First-principles data

| compound | symmetry | case | theory | remark | result |
|---|---|---|---|---|---|
| VSe (vanadium monoselenide) | #194 | +2% (0001) biaxial strain, out-of-plane dimension fixed | DFT (r2SCAN) | not the ground state | largest single-site spin moment (m_max) 2.744 μB; ΔE vs. the undeformed cell 8.796 meV atom⁻¹; mean in-plane normal stress in the tension-positive convention 3.546 GPa |
| Al2CoNi2FeMn2 | #115 | - | PET-OMat-S (machine-learned potential) | - | G_Hill 85.07 GPa; Young's modulus E in the Hill approximation 220.0 GPa; single-crystal elastic constant C11 326.5 GPa; single-crystal elastic constant C12 56.60 GPa; single-crystal elastic constant C13 148.6 GPa; single-crystal elastic constant C33 233.5 GPa |